Crystal & Symmetry & Case & Functional & Remark & Surface energy σ [J/m²] \\
\hline
Sc4S & R-3m & (10-11) surface, 5.8 Å film & r²SCAN+rVV10 & doubtful: the cells may differ in a second way, such as a distortion that only some of them made, so their differences needn't come from the stated change & 1.10 \\
KAs & P2$_{1}$2$_{1}$2$_{1}$ & (001) facet, 11.5 Å thick layer & DFT-HSE06 & - & 0.19 \\
ZrY$_{2}$N$_{3}$ & P-3m1 & (10-10) facet, 11.6 Å thick layer & vdW-DF3-opt2 & doubtful: it includes the strain energy of another functional's geometry & 2.54 \\
AlNiCoNb & F-43m & (110) facet, 4.2 Å thick layer & DFT-HSE06 & doubtful: it includes the strain energy of another functional's geometry & 2.21 \\
Cd$_{2}$MgS$_{2}$Te & P3m1 & (11-20) facet, 4.2 Å thick layer & PBEsol+D3 & doubtful: it includes the strain energy of another functional's geometry & 0.49 \\
GeSi3C3Sn & Amm2 & (010) surface, 6.9 Å film & DFT-PBEsol & - & 1.46 \\
RhCrTi$_{2}$ & P4/mmm & (110) facet, 4.2 Å thick layer & DFT (LDA) & - & 2.60 \\
K2PdS2 & Cmc21 & (010) surface, 17.2 Å film & AM05 & doubtful: it includes the strain energy of another functional's geometry & 0.54 \\
V4Cr & R-3m & (10-11) surface, 13.8 Å film & HSEsol & doubtful: it includes the strain energy of another functional's geometry & 3.17 \\
PtRh & I4$_{1}$/amd & (110) facet, 9.5 Å thick layer & vdW-DF-cx & doubtful: it includes the strain energy of another functional's geometry & 2.77 \\
PrZnSbO & P4/nmm & (100) surface, 8.2 Å film & SevenNet-0 (machine-learned potential) & - & 0.66 \\
ordered PbS$_{0.5}$Se$_{0.5}$ & Fmmm & (100) facet, 10.6 Å thick layer & DFT-HSE06 & doubtful: it includes the strain energy of another functional's geometry & 0.46 \\
AlIn$_{5}$As$_{6}$ & P31m & (10-10) facet, 19.1 Å thick layer & DFT-PBEsol & - & 0.50 \\
GaCr$_{2}$C & R3m & (11-20) facet, 5.6 Å thick layer & DFT-PBEsol & - & 2.69 \\
ZrHf$_{2}$C$_{2}$N & P3m1 & (11-20) facet, 8.1 Å thick layer & r²SCAN+SOC & doubtful: it includes the strain energy of another functional's geometry & 3.50 \\
GaNiPdMn & I-4m2 & (100) facet, 7.6 Å thick layer & DFT-PBEsol & - & 1.90 \\
Au$_{5}$La$_{4}$Ca & P4/mmm & (101) facet, 10.8 Å thick layer & DFT-PBEsol & - & 1.08 \\
Mg3Pd4Al2 & P-3m1 & (11-20) surface, 8.7 Å film & DFT-HSE06 & doubtful: it includes the strain energy of another functional's geometry & 1.19 \\
V2MoPd & P4/mmm & (110) surface, 10.8 Å film & HSE12s+SOC & doubtful: it includes the strain energy of another functional's geometry & 2.18 \\
TaWN & P4/nmm & (100) surface, 9.2 Å film & SevenNet-0 (machine-learned potential) & - & 2.67 \\
La2Pd6P & R-3m & (0001) surface, 5.7 Å film & r²SCAN+SOC & - & 1.04 \\
Nb$_{5}$Se$_{4}$ & I4/m & (001) facet, 5.1 Å thick layer & DFT-r2SCAN & - & 1.32 \\
RuTi$_{2}$Si$_{2}$ & P4/mbm & (100) facet, 6.1 Å thick layer & N12 & doubtful: it includes the strain energy of another functional's geometry & 2.80 \\
AlHf$_{4}$P & I422 & (100) facet, 13.1 Å thick layer & HISS & doubtful: it includes the strain energy of another functional's geometry & 2.64 \\
Ag$_{3}$Sc$_{2}$Mg$_{2}$ & R-3m & (0001) facet, 14.2 Å thick layer & vdW-DF & doubtful: it includes the strain energy of another functional's geometry & 0.72 \\
NbNiSi & Pnma & (001) surface, 3.5 Å film & PET-OMat-S (machine-learned potential) & - & 2.26 \\
Au$_{3}$Pd$_{4}$Sc & I4/mmm & (100) facet, 4.1 Å thick layer & DFT-HSE06 & doubtful: it includes the strain energy of another functional's geometry & 1.35 \\
ordered Hf$_{0.5}$Ti$_{0.5}$Pd$_{2}$Al & P-6m2 & (11-20) facet, 4.2 Å thick layer & PET-MAD-S 1.6 (machine-learned potential) & - & 1.81 \\
AlZnCa$_{6}$ & I4/mmm & (100) facet, 7.9 Å thick layer & DFT-HSE06 & doubtful: it includes the strain energy of another functional's geometry & 0.57 \\
InNi$_{3}$Mg$_{2}$ & P6$_{3}$/mmc & (11-20) facet, 7.6 Å thick layer & r²SCAN+rVV10 & doubtful: it includes the strain energy of another functional's geometry & 1.62 \\
Fe$_{8}$Mn & I4/mmm & (110) facet, 5.9 Å thick layer & DFT-PBEsol & - & 3.01 \\
In$_{3}$NiCa$_{3}$Ge$_{2}$ & P-62m & (10-10) facet, 18.9 Å thick layer & DFT (LDA) & doubtful: it includes the strain energy of another functional's geometry & 1.09 \\